## α-cristobalite SiO2(101) with 4.9 single silanols per nm², reaction O-Hf(C5H5)(NMe2)2* + H2O → O-Hf(C5H5)(NMe2)(OH)* + HNMe2 (co-reactant's ligand exchange; following O-H* + HfCp(NMe2)3 → O-Hf(C5H5)(NMe2)2* + HNMe2; the grafted Hf is bonded to one O of the surface), 1.63 nm² cell
ωB97M-V//r2SCAN+rVV10 results
remark: not checked against measurements
adsorption energy of the reactant before it reacts (negative values mean binding): -0.70 eV
energy of the separated products relative to the separated reactants: -0.66 eV
reaction energy excluding product desorption (separated reactants to adsorbed products): -1.05 eV
energy required to desorb the gaseous product: 0.39 eV

## otherwise H-terminated Si(001)-(2×1), reaction SiH4(g) → SiH3* + H* (dissociative adsorption) at the two atoms of one dimer (bare Si and bare Si), in-plane supercell area 2.36 nm²
HSE06-D3(BJ)//r2SCAN+rVV10 with a ωB97M-V cluster correction results
remark: not checked against measurements
adsorption energy of the reactant before it reacts (negative values mean binding): -0.36 eV
E(product) − E(separated reactants): -2.38 eV

## clean Si(001)-(2×1) surface, reaction C2H2(g) → C2H2* (addition to dangling bonds; one C atom bonds to each site) at neighbouring atoms of two dimers in one row (bare Ge and bare Ge), in-plane supercell area 2.36 nm²
HSE06-D3(BJ)//r2SCAN+rVV10 results
remark: not checked against measurements
adsorption energy of the reactant before it reacts (negative values mean binding): -0.63 eV

## clean germanium (001) 2×1 surface under an equibiaxial in-plane strain of +1.5%, reaction GeH4(g) → GeH3* + H* (dissociative adsorption) at the two atoms of one dimer (bare Ge and bare Ge), in-plane supercell area 2.64 nm²
rev-vdW-DF2//r2SCAN+rVV10 results
remark: not checked against measurements
adsorption energy of the reactant before it reacts (negative values mean binding): -0.31 eV
E(product) − E(separated reactants): -1.31 eV

## clean β2(2×4) reconstruction of GaAs(001), reaction PH3(g) → PH2* + H* (dissociative adsorption) at the two atoms of one dimer (bare As and bare As), top-layer dimer, 2.55 nm² cell
rev-vdW-DF2//r2SCAN+rVV10 results
remark: not checked against measurements
adsorption energy of the reactant before it reacts (negative values mean binding): -0.62 eV
E(product) − E(separated reactants): 0.33 eV

## otherwise H-covered 4H-SiC(000-1), reaction H(g) + SiH2Cl* → SiH2* + HCl(g) (abstraction by a radical) at a surface C atom, a neighbouring C bears H, 0.98 nm² cell
HSE06-D3(BJ)//r2SCAN+rVV10 results
remark: not checked against measurements
ΔE_ads of the pre-reaction complex (negative when bound): -0.04 eV
reaction energy with reactants and products at infinite separation: 0.28 eV
energy change on going from infinitely separated reactants to surface-bound products, before any desorb: 0.09 eV
ΔE_des (gaseous product): 0.19 eV

## α-AlF3(01-12) with one extra AlF3 formula unit, ligand transfer F* + BCl3 → Cl* + BFCl2, which hands Cl to the added Al atom (originally bonded to 5 F), 1.92 nm² slab cell
r2SCAN+rVV10 results
remark: not checked against measurements
ΔE_ads before reaction (negative if bound): -1.06 eV
ΔE (separated reactants → separated products): -0.29 eV
E(adsorbed products) − E(separated reactants): -0.73 eV
E_des(product): 0.44 eV

## bare AlN(10-10), etch step *NH + HBr(g) → Br (on 1 Al) + *NH-H (HBr splitting its H-Br bond; once the site has reacted with 1 HBr), 0.93 nm² cell
HSE06-D3(BJ)//r2SCAN+rVV10 results
remark: not checked against measurements
ΔE_ads prior to reaction (< 0 when bound): -0.78 eV
energy change on forming the product from the separated reactants: -2.44 eV

## β-Si3N4(0001) with 6.0 NH2 and 6.0 NH per nm², reaction N-AlMe2* + NH3 → N-AlMe(NH2)* + CH4 (co-reactant's ligand exchange; following N-H* + AlMe3 → N-AlMe2* + CH4; the grafted Al is bonded to one N and two NH2 of the surface), 1.50 nm² cell
r2SCAN+rVV10 results
remark: not checked against measurements
adsorption energy of the reactant before it reacts (negative values mean binding): -0.41 eV
energy of the separated products relative to the separated reactants: -0.89 eV
E(separated products, best site found) − E(separated reactants): -1.29 eV
reaction energy excluding product desorption (separated reactants to adsorbed products): -1.03 eV
energy required to desorb the gaseous product: 0.15 eV

## clean surface of amorphous HfO2, ligand transfer O* + NbCl5 → O-NbCl4* + Cl*, which hands Cl to a top Hf atom (originally bonded to 5 O), 1.19 nm² slab cell
HSE06-D3(BJ)//r2SCAN+rVV10 results
remark: not checked against measurements; one patch of a glass that a learned potential made
ΔE_ads before reaction (negative if bound): -3.65 eV
energy of the product relative to the separated reactants: -3.62 eV

## a-InGaZnO4 with 6.9 OH/nm², reaction O-WF5* + H2O → O-WF4(OH)* + HF (co-reactant's ligand exchange; following O-H* + WF6 → O-WF5* + HF; the grafted W is bonded to one O and one OH of the surface), in-plane supercell area 1.16 nm²
RPBE//r2SCAN+rVV10 results
remark: not checked against measurements; one patch of a glass that a learned potential made
adsorption energy of the reactant before it reacts (negative values mean binding): -0.12 eV
energy of the separated products relative to the separated reactants: 0.10 eV
reaction energy excluding product desorption (separated reactants to adsorbed products): 0.08 eV
energy required to desorb the gaseous product: 0.02 eV

## clean Si(001)-2×1, with one P atom in the nearest like top site that isn't bonded to the site, reaction AsH3(g) → AsH2* + H* (dissociative adsorption) at the two atoms of one dimer (bare Si and bare Si), 2.36 nm² cell
HSE06-D3(BJ)//r2SCAN+rVV10 results
remark: not checked against measurements; the adsorbed state is at another site
adsorption energy of the reactant before it reacts (negative values mean binding): -1.21 eV

## hydroxyl-terminated α-Al2O3(0001), 15.3 bridging OH per nm², reaction O-H* + AlMe3 → O-AlMe2* + CH4 (first ligand exchange), in-plane supercell area 1.37 nm²
r2SCAN+rVV10 results
remark: not checked against measurements
adsorption energy of the reactant before it reacts (negative values mean binding): -1.72 eV
energy of the separated products relative to the separated reactants: -2.54 eV
reaction energy excluding product desorption (separated reactants to adsorbed products): -2.77 eV
energy required to desorb the gaseous product: 0.23 eV

## bare InP (001) slab with a mixed-dimer 2×4 reconstruction, reaction CBr4(g) → CBr3* + Br* (dissociative adsorption; CBr3 goes to the In atom and Br to the P atom) at the two atoms of one dimer (bare In and bare P), in-plane supercell area 2.77 nm²
RPBE//r2SCAN+rVV10 results
remark: not checked against measurements
adsorption energy of the reactant before it reacts (negative values mean binding): -0.05 eV
E(product) − E(separated reactants): -0.54 eV
best-site reaction energy, separated reactants to product (best of the sites found): -1.63 eV

## bare anatase TiO2(101), etch step CH3F(g) → CH3 (on 1 O) + F (on 1 Ti) (CH3F breaking its C-F bond), 1.16 nm² slab cell
r2SCAN+rVV10 results
remark: not checked against measurements
ΔE_ads before reaction (negative if bound): -0.66 eV
energy of the product relative to the separated reactants: -1.30 eV

## bare GaN(11-20) surface, reaction Al(CH3)3(g) → Al(CH3)2* + CH3* (dissociative adsorption; Al(CH3)2 goes to the N atom and CH3 to the Ga atom) at two bonded surface atoms (bare Ga and bare N), in-plane supercell area 1.14 nm²
HSE06-D3(BJ)//r2SCAN+rVV10 results
remark: not checked against measurements
adsorption energy of the reactant before it reacts (negative values mean binding): -2.89 eV
best-site reaction energy, separated reactants to product (best of the sites found): -2.63 eV

## ScF3(100) surface at its five-coordinated site, ligand transfer F* + BCl3 → Cl* + BFCl2, which hands Cl to a top Sc atom (originally bonded to 5 F), 1.62 nm² slab cell
r2SCAN+rVV10 results
remark: not checked against measurements
ΔE_ads before reaction (negative if bound): -1.27 eV
ΔE (separated reactants → separated products): -0.56 eV
E(adsorbed products) − E(separated reactants): -1.86 eV
E_des(product): 1.30 eV

## hydroxylated monoclinic ZrO2(-111) with 4.5×10¹⁴ cm⁻² bridging OH groups, reaction O-H* + SiMe3(NMe2) → O-SiMe3* + HNMe2 (first ligand exchange), in-plane supercell area 1.33 nm²
ωB97M-V//r2SCAN+rVV10 results
remark: not checked against measurements
adsorption energy of the reactant before it reacts (negative values mean binding): -0.89 eV
energy of the separated products relative to the separated reactants: -1.06 eV
reaction energy excluding product desorption (separated reactants to adsorbed products): -1.54 eV
energy required to desorb the gaseous product: 0.49 eV

## clean Al(111), reaction RuCp2 → Ru(C5H5)* + C5H5* (dissociative adsorption), in-plane supercell area 1.10 nm²
RPBE//r2SCAN+rVV10 results
remark: not checked against measurements
adsorption energy of the reactant before it reacts (negative values mean binding): 0.16 eV
E(product) − E(separated reactants): 0.04 eV
best-site reaction energy, separated reactants to product (best of the sites found): -0.21 eV